Simulation summary

compound; symmetry; theory; interband imaginary permittivity ε″ at 0.5 eV; interband imaginary permittivity ε″ at 0.75 eV; interband imaginary permittivity ε″ at 1 eV; interband imaginary permittivity ε″ at 1.25 eV; interband imaginary permittivity ε″ at 1.5 eV; interband imaginary permittivity ε″ at 2 eV
La6P3Se2S; C2/m; r2SCAN+rVV10; 7.6; 3.0; 1.3; 0.59; 0.38; 0.70